DFT results

DFT-LDA run on In₂Al₂N₃P in Pmm2, #25, uniaxially strained by +3% along [100] finished: average volume per atom = 14.7 Å^3/atom
modified Tersoff (force field) run on elemental silicon finished: incompressibility = 101 GPa; vs measured: bulk modulus = 97.8 GPa (single crystal, 293 K, from single-crystal elastic constants)